DFT (LDA) predicts that a neutral vacant As site in rhombohedral Al5PAsSb3 [#160] (40-atom supercell, elemental reference states) (remark: doubtful: it includes the strain energy of another functional's geometry) has a defect formation energy of 3.71 eV.

DFT-r2SCAN predicts that neutral Ga on the Al site (site 1 of 2) in monoclinic Ga6Al2P3As5 [#6] (32-atom supercell, elemental reference states) has a defect formation energy of 0.36 eV.

BEEF-vdW predicts that neutral Cu on the Pd site (site 1 of 3) in rhombohedral Pd3CuO6 [#146] (40-atom supercell, elemental reference states) (remark: doubtful: it includes the strain energy of another functional's geometry) has a defect formation energy of -0.70 eV.

DFT-r2SCAN predicts that a neutral vacant La site in hexagonal MgLaCu [#189] (27-atom supercell, elemental reference states) has a defect formation energy of 2.46 eV.

DFT-r2SCAN predicts that a neutral Rb vacancy in Rb2Ag2ZrSe2Te2 [C2] (36-atom cell, from the pure elements) has a defect formation energy of 3.11 eV.

N12 predicts that a neutral vacant Zr site (next to 3 Se and 3 Te) in trigonal ZrPtSe2Te2 [#156] (36-atom supercell, elemental reference states) (remark: doubtful: it includes the strain energy of another functional's geometry) has a defect formation energy of 4.46 eV.

DFT-PBEsol gives a neutral vacant Hf site (next to 2 C and 2 N) in monoclinic Hf8C2N3 [#12] (26-atom supercell, elemental reference states) a defect formation energy of 5.00 eV.

PET-MAD-S 1.6 (machine-learned potential) predicts that a neutral vacant La site in tetragonal LaRuGe3 [#107] (25-atom supercell, elemental reference states) has a defect formation energy of 4.62 eV.

r2SCAN-L gives a neutral vacant Pd site in cubic Ti6PdIn [#200] (32-atom supercell, elemental reference states) (remark: doubtful: it includes the strain energy of another functional's geometry) a defect formation energy of 4.05 eV.

DFT-HSE06 predicts that a neutral vacant Te site (site 4 of 5) in trigonal Ge2BiInTe5 [#156] (36-atom supercell, elemental reference states) (remark: doubtful: it includes the strain energy of another functional's geometry) has a defect formation energy of 1.26 eV.

rev-vdW-DF2 gives neutral Ga on the As site (site 4 of 5) in triclinic In7GaP3As5 [#1] (32-atom supercell, elemental reference states) (remark: doubtful: it includes the strain energy of another functional's geometry) a defect formation energy of 1.65 eV.

DFT-PBEsol gives a neutral vacant La site in tetragonal Sr2LaMn2O7 [#107] (48-atom supercell, elemental reference states) (remark: doubtful: two programs disagree under PBEsol) a defect formation energy of 7.15 eV.